DFT results

Compound & System & Functional & Remark & Result \\
\hline
tetragonal (P42/nmc) ZrO2 with Ho on 12.5% of the cation sites and compensating vacancies on 3.12% of the O sites & stress-free, one quasi-random Zr28Ho4O62 cell & r2SCAN+rVV10 & - & effective number of nearest neighbors of Ho 7.8; average bond length of Ho 2.333 Å; effective number of nearest neighbors of Zr 6.8; average bond length of Zr 2.156 Å; effective number of nearest neighbors of O 3.5; average bond length of O 2.174 Å \\
oxidation by aqueous H2SO5 of the Si-Si bond at a (100)-like SiH2-Si edge site of the H-terminated Si10 cage model of silicon & 3 further explicit waters, etchant at 1 mol/L, its parts already together, one-step oxidation & ωB97M-V/SMD//B3LYP-D4 & this method missed its lab check; the change with temperature is unreliable & ΔG‡ at 80 °C (maximum rise in G from the reactants or any prior minimum) 153.6 kJ/mol; log₁₀(k_TST/s⁻¹) per bond (80 °C, [preassociated etchant] = 1 M) -9.9; ΔG‡ at 130 °C (maximum rise in G from the reactants or any prior minimum) 163.4 kJ/mol; log₁₀(k_TST/s⁻¹) per bond (130 °C, [preassociated etchant] = 1 M) -8.2 \\
Si0.5Ge0.5(100)(2×1) with one F per dimer atom & etch step (*Ge)(*GeF)(*Si)SiF + F(g) → (*Ge)(*GeF)SiF2 + *Si• (F• breaking the Si-Si back bond), at a site where one Si atom starts bonded to F at 1.59, Si at 2.36, Ge at 2.39, Ge at 2.47 Å, 1.22 nm² cell & HSE06-D3(BJ)//r2SCAN+rVV10 & this method missed its lab check on barriers; a barrierless path may exist; its electronic state is in doubt; one random arrangement of the alloy; semilocal DFT tends to lower or remove radicals' barriers; the etchant has already bound at the start; the saddle may be that of another motion & activation energy referenced to the starting configuration of the path 0.36 eV; E_TS − E_separated reactants -2.31 eV \\
interstitial O near the interface of amorphous ZrO2 on amorphous Al2O3 & 5.3 Å into the amorphous ZrO2 from interface 1, bonded to 1 O + 2 Zr at charge +2, bonded to 3 Zr at charge -2, Fermi level at the VBM of amorphous ZrO2, against O2 molecules & HSE06 & one site in one model; the defect moves or rebonds away from this site; not checked against measurements & E^f (q = +2) -1.62 eV \\